Calculated properties

Formula, Case, Method, Remark, Result
unsupported (100) nanosheet comprising 6 cationic layers of orthorhombic Pca21-Hf₀.₅Zr₀.₅O₂, "polar axis c, Hf and Zr in alternate planes, at -3% biaxial strain, bare", r²SCAN+rVV10, not checked against measurements, avg. bond length (cation layer no. 1 from the +P surface) 2.033 Å; avg. bond length (cation layer no. 2 from the +P surface) 2.100 Å; avg. bond length (cation layer no. 3 from the +P surface) 2.114 Å; avg. bond length (cation layer no. 4 from the +P surface) 2.114 Å; avg. bond length (cation layer no. 5 from the +P surface) 2.100 Å; avg. bond length (cation layer no. 6 from the +P surface) 2.031 Å
a free-standing (011) film of 8 cation layers cut from monoclinic (P21/c) HfO2, bare, r²SCAN+rVV10, not checked against measurements, bond length averaged over cation layer 1 as counted from each of the two surfaces 2.062 Å; bond length averaged over cation layer 2 as counted from each of the two surfaces 2.120 Å; bond length averaged over cation layer 3 as counted from each of the two surfaces 2.123 Å; bond length averaged over cation layer 4 as counted from each of the two surfaces 2.127 Å
unsupported (011) nanosheet comprising 8 cationic layers of orthorhombic Pca21-ZrO₂, "polar axis c, bare, faces named by its polarization as cut", r²SCAN+rVV10, "not checked against measurements; the film left that phase as it relaxed, and what it became depends on the search", avg. bond length (cation layer no. 1 from the +P surface) 2.117 Å; avg. bond length (cation layer no. 2 from the +P surface) 2.144 Å; avg. bond length (cation layer no. 3 from the +P surface) 2.125 Å; avg. bond length (cation layer no. 4 from the +P surface) 2.132 Å; avg. bond length (cation layer no. 5 from the +P surface) 2.132 Å; avg. bond length (cation layer no. 6 from the +P surface) 2.125 Å
isolated AlN(0001) slab of 4 cation planes built from the P6_3mc wurtzite phase, "2×2 cell, with 3 × (OH⁻ added on the positive face and H⁺ added on the negative face) per 33 Å² cell", r²SCAN+rVV10, not checked against measurements, avg. bond length (cation layer no. 1 from the +P surface) 1.967 Å; avg. bond length (cation layer no. 2 from the +P surface) 1.867 Å; avg. bond length (cation layer no. 3 from the +P surface) 1.891 Å; avg. bond length (cation layer no. 4 from the +P surface) 1.876 Å
isolated slab of 4 cation layers cleaved from bulk rutile TiO₂ (P42/mnm) along the (110) plane, "2×1 cell, with 2 × (O replaced by NH) on each face per 38 Å² cell", r²SCAN+rVV10, not checked against measurements, bond length averaged over cation layer 1 as counted from each of the two surfaces 1.938 Å; bond length averaged over cation layer 2 as counted from each of the two surfaces 1.955 Å
"free-standing Al₂O₃(100) (θ parent phase, C2/m, thickness of 6 cation layers)", "indexed on a 11.8 × 2.9 × 5.6 Å cell, 2×1 cell, with 2 NH3 taken up on each face per 33 Å² cell", r²SCAN+rVV10, not checked against measurements, bond length averaged over cation layer 1 as counted from each of the two surfaces 1.857 Å; bond length averaged over cation layer 2 as counted from each of the two surfaces 1.849 Å; bond length averaged over cation layer 3 as counted from each of the two surfaces 1.851 Å
freestanding (111)-oriented cubic fluorite CeO₂ (Fm-3m) film 5 cation layers thick, bare, r²SCAN+rVV10, not checked against measurements, bond length averaged over cation layer 1 as counted from each of the two surfaces 2.342 Å; bond length averaged over cation layer 2 as counted from each of the two surfaces 2.348 Å; bond length averaged over cation layer 3 as counted from each of the two surfaces 2.350 Å
free-standing (0001) film of 6 cation layers cut from layered hexagonal (P63/mmc) ZnO, "indexed on a 3.4 × 3.4 × 4.4 Å cell, bare", r²SCAN+rVV10, not checked against measurements, bond length averaged over cation layer 1 as counted from each of the two surfaces 2.002 Å; bond length averaged over cation layer 2 as counted from each of the two surfaces 2.027 Å; bond length averaged over cation layer 3 as counted from each of the two surfaces 2.027 Å